{"compound": "monoclinic HfO2", "space_group": "P21/c", "system": "Ca on Hf's site next to N on O's site, charge 0, spin 1/2, on the O site with 3 Hf at a mean 2.08 Å, about C1 symmetry, nucleus: Hf with 7 O at 2.07 to 2.24 Å and 1 N at 2.28 Å, 2.28 Å from the atom with the most spin", "method": "HSE06 hybrid DFT", "remark": "the isotropic part lacks core polarization", "isotropic ¹⁷⁷Hf hyperfine coupling a [MHz]": -9.36, "axial ¹⁷⁷Hf hyperfine coupling b (A∥ = a + 2b) [MHz]": -0.37}
{"compound": "ordered Hf0.5Zr0.5O2", "space_group": "No. 7", "system": "Al–Ta complex (AlHf–TaHf), polar orthorhombic phase, Hf and Zr in alternate (001) planes, charge +1, spin 1/2, about C1 symmetry, nucleus: Hf with 7 O at 2.02 to 2.47 Å, 2.47 Å from the atom with the most spin", "method": "HSE06 hybrid DFT", "remark": "the isotropic part lacks core polarization", "isotropic ¹⁷⁷Hf hyperfine coupling a [MHz]": -9.12, "axial ¹⁷⁷Hf hyperfine coupling b (A∥ = a + 2b) [MHz]": 0.26}